According to r²SCAN+U, monoclinic Ca₃LaV₄O₁₂ [Pm] has a lanthanum 5d occupation number per atom of 1.2, an E_F-referenced center of mass of the occupied La 5d partial DOS of -5.01 eV, a lanthanum 4f occupation number per atom of 0.2, an E_F-referenced center of mass of the occupied La 4f partial DOS of -3.87 eV, a vanadium 3d occupation number per atom of 3.0 and an E_F-referenced center of mass of the occupied V 3d partial DOS of -4.09 eV.

According to DFT (r2SCAN), YSc2P3 [Immm] has a real part of the dielectric constant at a wavelength of 633 nm of 8.4 and an imaginary part of the relative permittivity at 633 nm of 13.

At the DFT (r2SCAN) level, monoclinic AgSnTeO₆ [C2/c] shows a heat of formation of -1.07 eV per atom.

According to DFT (r2SCAN), orthorhombic Y₂CoRhAl₄ [Amm2] has an absorption cross section per unit volume of a small sphere in water from 400 to 700 nm of 17 μm²/μm³ and an absorption cross section per unit volume of a small sphere in water from 700 to 1350 nm of 6.1 μm²/μm³.

At the DFT (r2SCAN) level, monoclinic Pt₈Zn₂Ga [C2/m] shows a gallium 4p occupation number per atom of 2.3 and an E_F-referenced center of mass of the occupied Ga 4p partial DOS of -4.84 eV.

According to DFT (r2SCAN), rhombohedral La₃Pt₇Ag₂ [R3̄m] has an imaginary dielectric function ε_2 (interband only) at 0.5 eV of 77, an imaginary dielectric function ε_2 (interband only) at 0.75 eV of 55, an imaginary dielectric function ε_2 (interband only) at 1 eV of 42, an imaginary dielectric function ε_2 (interband only) at 1.25 eV of 29, an imaginary dielectric function ε_2 (interband only) at 1.5 eV of 28 and an imaginary dielectric function ε_2 (interband only) at 2 eV of 25.

According to DFT (r2SCAN), tetragonal TiRhPtAl [I4̄m2] has an average interband dielectric loss factor ε″ over the 800–2500 nm band of 27.

According to DFT (r2SCAN), monoclinic NiPt [Pm] has a N(E_F) including spin-orbit coupling of 0.82 per eV per atom and a cohesion energy calculated with SO coupling of 4.94 eV per atom.

According to DFT (r2SCAN), tetragonal MnPd₉Ag₂ [P4/mmm] has a mean net atomic charge of Mn from Bader analysis of 0.99 e, a mean net atomic charge of Pd from Bader analysis of -0.15 e and a mean net atomic charge of Ag from Bader analysis of 0.16 e.

At the DFT (r2SCAN) level, tetragonal SrCoIrGe₂ [I4̄m2] shows a N(E_F) including spin-orbit coupling of 0.29 per eV per atom.

According to r²SCAN+U, Mg2FeTa2O8 [C2/c] has a shear elastic modulus of 65.3 GPa, an elastic modulus of 171 GPa, a Poisson's ratio ν of 0.31, a ρ_calc of 6.74 g/cc, a bulk modulus (K) of 142 GPa and a universal anisotropy index A^U of 0.39.

According to hybrid DFT (HSE06), orthorhombic K₂CdO₂ [Pbcn] has a calculated smallest direct gap of 2.78 eV and a calculated band gap including spin-orbit coupling of 2.73 eV.

At the r²SCAN+rVV10 level, Rb3ScNp2Te6 [C2/m] shows a calculated smallest direct gap of 1.00 eV.

According to DFT (r2SCAN), Nb2Rh3Pt [Cmmm] has an imaginary dielectric function ε_2 (interband only) at 0.5 eV of 61, an imaginary dielectric function ε_2 (interband only) at 0.75 eV of 49, an imaginary dielectric function ε_2 (interband only) at 1 eV of 47, an imaginary dielectric function ε_2 (interband only) at 1.25 eV of 38, an imaginary dielectric function ε_2 (interband only) at 1.5 eV of 42 and an imaginary dielectric function ε_2 (interband only) at 2 eV of 39.

According to DFT (r2SCAN), tetragonal Ca₂Pd₃ZnGa₄ [P4̄m2] has a V_zz at the Ca nucleus of 1.17 ×10²¹ V/m², an asymmetry parameter of the electric field gradient at Ca of 0.20, an absolute value of the nuclear quadrupole coupling constant of calcium of 1.15 MHz, a highest NQR transition frequency for Ca of 0.246 MHz, a V_zz at the Zn nucleus of 0.98 ×10²¹ V/m² and an asymmetry parameter of the electric field gradient at Zn of 0.00.

At the DFT (r2SCAN) level, monoclinic Mg₄IrGe [C2/c] shows a V_zz at the Ge nucleus of 6.32 ×10²¹ V/m², an asymmetry parameter of the electric field gradient at Ge of 0.15, an absolute value of the nuclear quadrupole coupling constant of germanium of 29.9 MHz and a highest NQR transition frequency for Ge of 4.98 MHz.

At the DFT (r2SCAN) level, monoclinic Bi₂O₂S [C2/c] shows a heat of formation of -0.92 eV per atom.

According to hybrid DFT (HSE06), KNaWF6 [P-31c] has a calculated bandgap energy of 2.08 eV.

According to DFT (r2SCAN), orthorhombic Pd₂Ag₅Ga [Pbam] has an imaginary dielectric function ε_2 (interband only) at 3 eV of 7.4 and an imaginary dielectric function ε_2 (interband only) at 5 eV of 5.1.

At the r²SCAN+rVV10 shifted to the HSE06 gap level, Rb3SmP2S8 [P21] (remark: 4f levels left out) shows a direct absorption edge (α = 1 μm⁻¹) of 3.72 eV, a calculated absorption threshold measured from the band-gap energy of 0.58 eV, a direct absorption edge (α = 10 μm⁻¹) of 4.45 eV, an α_direct at λ = 589 nm of 0.00 per μm and an ideal solar cell efficiency for a 0.5 μm thick absorber with direct absorption only of 0.7 %.

According to DFT (r2SCAN), Bi3CmRu4O14 [R-3m] has a worst-axis resistivity scaling figure of merit ρ_0 × λ of 48.8 ×10⁻¹⁶ Ω m² and a current spin polarization of 12 %.

At the DFT (r2SCAN) level, Ag3Mg(AsO4)2 [P1] shows a mean net atomic charge of Ag from Bader analysis of 0.81 e, a mean net atomic charge of Mg from Bader analysis of 1.77 e, a mean net atomic charge of As from Bader analysis of 2.77 e and a mean net atomic charge of O from Bader analysis of -1.22 e.

According to r²SCAN+rVV10, Rb6ScSe4 [P63mc] has a rubidium 4p occupation number per atom of 6.0, an E_F-referenced center of mass of the occupied Rb 4p partial DOS of -13.60 eV, a scandium 3d occupation number per atom of 1.7, a selenium 4p occupation number per atom of 5.2 and an E_F-referenced center of mass of the occupied Se 4p partial DOS of -3.78 eV.

According to r²SCAN+rVV10, orthorhombic RuBr₃ [Pmmn] has a mean net atomic charge of Ru from Bader analysis of 0.84 e and a mean net atomic charge of Br from Bader analysis of -0.28 e.